crystal & space group & case & functional & result \\
\hline
Y3PdIn2Al3 & P-62m & - & r²SCAN & DOS within ~0.2 eV of E_F 0.284 states/eV per atom \\
NbWSe3Te & P3m1 & - & optB88-vdW & DOS within ~0.2 eV of E_F 0.616 states/eV per atom \\
ZrPt2Ge3 & Pm & - & r²SCAN & DOS within ~0.2 eV of E_F 0.513 states/eV per atom; intraband plasma frequency ω_p (isotropic average) 3.299 eV; direction-averaged ρλ 19.51 10⁻¹⁶ Ω m² \\
gray arsenic & R-3m & uniaxial [11-20] strain of -3%, laterally clamped & HSE06+D3(BJ) & DOS within ~0.2 eV of E_F 0.056 states/eV per atom; energy relative to the unstrained structure 10.27 meV/atom; uniaxial stress (tension positive) -5.442 GPa \\
YZnNiGe2 & I-4m2 & - & mTASK & DOS within ~0.2 eV of E_F 0.205 states/eV per atom \\
MgPt2Ni & Cmmm & under +4.5% shear between [010] and [100] & mBEEF & DOS within ~0.2 eV of E_F 0.534 states/eV per atom; mean Fermi speed 4.876 10⁵ m/s; electron spin polarization in an energy window around E_F -36.01 %; largest local magnetic moment (spin contribution) 0.906 μ_B; energy relative to the unstrained structure 10.85 meV/atom; σ_shear 5.507 GPa \\
TiNbPt6 & P4/mmm & - & vdW-DF-C09 & DOS within ~0.2 eV of E_F 1.083 states/eV per atom \\
TiPtS2Se2 & P3m1 & -3% uniaxial strain along [1-100], other dimensions held & TM & DOS within ~0.2 eV of E_F 0.156 states/eV per atom \\
RuNiMgGa & F-43m & - & r²SCAN & DOS within ~0.2 eV of E_F 0.376 states/eV per atom; mean Fermi speed 5.956 10⁵ m/s; intraband plasma frequency ω_p (isotropic average) 5.355 eV; direction-averaged ρλ 11.07 10⁻¹⁶ Ω m² \\
MgPd2Cu & Fm-3m & - & HSE06 & DOS within ~0.2 eV of E_F 0.129 states/eV per atom \\
W2MoRu & Fm-3m & - & PBEsol & DOS within ~0.2 eV of E_F 1.080 states/eV per atom; mean Fermi speed 3.911 10⁵ m/s; arithmetic mean of the Voigt and Reuss shear moduli 101.0 GPa; Young's modulus E in the Hill approximation 273.3 GPa; c11 408.4 GPa; c12 262.3 GPa \\
NbVB8 & C2/m & P = 3 GPa & revTPSS & DOS within ~0.2 eV of E_F 0.305 states/eV per atom \\